First-principles data

[r2SCAN+rVV10] P21/c monoclinic phase of ZrO₂ with Ga dopants at 6.25% of cation sites and charge-neutralizing O vacancies at 1.56% of sites, in-plane cell vectors of the polar phase's (001) plane scaled by +3% biaxial strain, own orientation of lowest energy, one special quasi-random Zr₃₀Ga₂O₆₃ cell: cell volume divided by the number of cation sites = 35.50 Å^3, in-plane film stress, averaged over the two in-plane directions (tensile > 0) = 3.9 GPa
[r2SCAN] cubic Co1 Si2 [Fm-3m], isolated 1.84 nm thick (111) slab, conduction along [10-1] at 300 K, slab of 18 atomic layers cleaved to leave Si 0.77 Å above the underlying Co plane on each face, ordered array of 8.2 F adatoms per nm² on the upper face (remark: not checked against measurements; partly reconstructed from the ideal cut): ballistic conductance per unit width G/W = 17.3 G₀/nm, ballistic conductance per unit cross-sectional area = 0.727 ×10¹⁵ S/m², Sharvin conductance per unit area relative to the bulk value = 0.910, electrical conductivity normalized to the bulk value for the same constant relaxation time = 0.775, ballistic conductance normalized to the clean-film value in the same crystallographic direction = 0.889
[r2SCAN] (111)-oriented Al₃Sc–Cl–Al₃Sc sandwich with AuCu3-type leads and 3.5 interlayer atoms per nm², layers listed bottom to top, parallel close-packed rows, the two electrodes aligned (remark: this method missed its lab check; an idealized interface): work of separation at the weakest cut = 1.20 J m-2
[r2SCAN+rVV10] hydroxylated α-Al2O3(0001), with 15.3 bridging OH per nm², surface O atom (bonded to H and 2 Al, and to In of the adsorbate; donating 2 H bonds to O; 0.1 Å above the adsorbate-free surface's top heavy atom) beside intact adsorbed InMe3, coverage 0.73 per nm²: bonded O–H distance = 0.98 Å, shortest O–Al bond = 1.87 Å, maximum O–Al bond length = 2.04 Å, O–In(ads) bond length = 2.33 Å, shortest H···acceptor distance for H-bonds donated to O = 2.04 Å
[HSE06 on r2SCAN+rVV10 geometries] P21/c monoclinic ZrO₂ with 3.12% La and 3.12% Y cation-site substitution and 1.56% compensating O-site vacancies, zero external stress, random alloy modelled by one Zr₃₀LaYO₆₃ SQS (remark: not checked against measurements): highest occupied level relative to that of the polar Pca2_1 phase, aligned at the anions = 0.00 eV, lowest unoccupied level relative to that of the polar Pca21 phase, aligned at the anions = 0.07 eV
[one-shot HSE06 on r2SCAN+rVV10 orbitals and geometries] a free-standing (101) film of 12 cation layers cut from non-polar orthorhombic (Pbcn) ZrO2, indexed on a 5.0 × 5.6 × 5.2 Å cell, bare (remark: not checked against measurements; the Pbcn crystal isn't quite a minimum; the film left that phase as it relaxed, and what it became depends on the search): slab energy in excess of the bulk crystal divided by the total area of both surfaces = 1.109 J m-2, excess energy over the monoclinic bulk crystal (space group P21/c) = 342.4 meV per cation
[ωB97M-V//ωB97X-D3(BJ)] gas-phase ion-pair formation e⁻ + InCl2(OtBu) → InCl(OtBu)⁺ + Cl⁻ + e⁻ (remark: not checked against measurements): thermochemical onset at 0 K = 7.57 eV
[ωB97M-V/SMD//B3LYP-D4 with 12 explicit outer waters] aqueous [Sn(C3H2O4)(OH)2(H2O)2], octahedral, singlet, ligand bound by 2 carboxyl O; ligand, in any protonation state: malonate: combined IAO charge of all outer-sphere H2O molecules = 0.20 e
[binary-encounter-Bethe (BEB) theory on Hartree-Fock orbitals with an ωB97M-V threshold] gaseous WCl4(OH), name: tetrachloro(hydroxo)tungsten (remark: not checked against measurements; Hartree-Fock's electronic state may differ from DFT's): Maxwellian electron-impact ionization rate coefficient at Te = 2 eV = 2.7e-16 m³/s, Maxwellian electron-impact ionization rate coefficient at Te = 3 eV = 2.5e-15 m³/s, Maxwellian electron-impact ionization rate coefficient at Te = 5 eV = 1.9e-14 m³/s, Maxwellian electron-impact ionization rate coefficient at Te = 10 eV = 1.1e-13 m³/s
[HSE06] a-InGaZnO (In:Ga:Zn = 1:1:2) with one O atom replaced by F, EF = E_CBM, chemical potentials from ½F₂ and ½O₂, O site with bonds of 1.92 Å to Ga, 1.94 and 2.03 Å to Zn and 2.20 Å to In before substitution (remark: a learned potential made the glass; not checked against measurements; one site in one model): defect formation energy, q = +1 = -0.61 eV
[r2SCAN] α-GaN, substitutional Sc impurity at the Ga site neighboring a missing N atom (Sc_{Ga}–v_{N}), μ_tot(q = +1) = 0 μB, μ_tot(q = 0) = 1 μB (remark: this method missed its lab check): (1+/0) defect level above the top of the valence band = 2.05 eV, (1+/0) defect level below the bottom of the conduction band = 0.31 eV
[r2SCAN+rVV10] wurtzite AlN with Ga on 16.7% of the cation sites and Gd on 16.7% of the cation sites, stress-free, one quasi-random Al32Ga8Gd8N48 cell: effective coordination number of nitrogen = 3.6, mean bond distance of N to its bonded neighbours = 1.934 Å
[rev-vdW-DF2] reaction SiN(CH3)2* → N(CH3)2* + Si* on Si-terminated PtSi(011) (axes b < a < c): stretched N-Si bond length in the TS geometry (bond breaking) = 2.75 Å, ν_imag of the transition state (magnitude, slab frozen) = 116 cm^-1, net Bader charge of the adsorbate at the transition state = -0.09 e, zero-point vibrational energy correction to the forward reaction barrier = -0.03 eV
[r2SCAN] NiSi [Pnma], W migration by the vacancy mechanism, on Ni's site, paired with a vacancy of Ni, axes b < a < c, rich limits set by the pure elements or spontaneous vacancies, ignoring other compounds (remark: this method missed its lab check; diffusion in real samples may be far faster): Q with thermal equilibrium vacancies (Ni-rich limit) = 4.17 eV, Q with thermal equilibrium vacancies (Si-rich limit) = 3.22 eV
[PBEsol] β-Si3N4(0001) with 6.0 NH2 and 6.0 NH per nm², band of the antisymmetric Si-N stretch of NH bonded to two Si (one mode per cell) at the reacting site after the step N-H* + Si(nPr)Cl3 → N-Si(nPr)Cl2* + HCl, 1.5 nm² cell (remark: such values missed their lab check in r2SCAN+rVV10; the product may have lower forms): harmonic vibrational frequency = 992 cm^-1
[optB88-vdW//rev-vdW-DF2] the reaction Mo(C6H6)2* → Mo(cyclo[CCHCHCHCHCH])(C6H6)* + H* on Si-terminated tetragonal MoSi2(112) precovered with 15.7 Si per nm², 1.65 nm² cell (remark: the same calculation in rev-vdW-DF2 missed its lab check on clean surfaces' barriers; the surface itself rearranges; the layer rearranges into a lower form than its reference; the search may have missed a lower arrangement of the layer; the layer is metastable; the barrier may be too low, as DFT didn't follow the whole path; no saddle, as the path falls straight to the products; the top lies below the separated reactants or products): Ea along the proposed path (from the adsorbed reactant) = -0.41 eV, energy of the highest point on the proposed path relative to the gas-phase reactant = -1.68 eV